First-principles data

melt-quenched amorphous InGaZnO4 (quench rate 270 K/ps), O atom (bonded to 2 Ga and 2 Zn; to 2 Ga and 1 Zn without the defect; 2.56 Å from the defect) at an O vacancy holding one H (charge +1; as H on metal; the missing O was bonded to 1 In and 2 Ga; nearest metals Ga at 1.8 Å, Ga at 2.0 Å, In at 2.5 Å, In at 3.2 Å and Zn at 3.2 Å); r2SCAN meta-GGA (remark: not checked against measurements; a learned potential made the glass; includes a lasting rearrangement of the glass; without the cell's charged background, about 0.2 eV higher per unit of positive charge; with the core hole its sign may differ); O 1s binding energy shift without final-state effects, relative to the O average in the defect-free film: 0.14 eV; initial-state O 1s core-level shift (CLS) from the same atom's binding energy in the pristine structure: 0.55 eV
amorphous In-Ga-Zn-O (In:Ga:Zn = 1:1:4), O atom (bonded to 1 In, 1 Ga and 1 Zn; 3.34 Å from the defect) at an O vacancy holding one H (charge -1; as H on metal; the missing O was bonded to 1 In and 2 Zn; nearest metals Zn at 1.9 Å, Zn at 1.9 Å, In at 2.5 Å, Zn at 3.0 Å and Ga at 3.1 Å); r2SCAN meta-GGA (remark: not checked against measurements; a learned potential made the glass; metals trap two of the electrons, and in HSE06 such forms are almost never as stable as charge +1; includes a lasting rearrangement of the glass; without the cell's charged background, about 0.2 eV higher per unit of positive charge; with the core hole its sign may differ); O 1s binding energy shift without final-state effects, relative to the O average in the defect-free film: 0.18 eV; initial-state O 1s core-level shift (CLS) from the same atom's binding energy in the pristine structure: 0.07 eV